Calculated properties

* ZrIrSi (space group Pnma): anisotropic Eliashberg theory in r²SCAN anisotropic Eliashberg Tc (r2SCAN) 4.8 K; vs observed: superconducting temperature = 2.04 K (C37 (Co2Si type))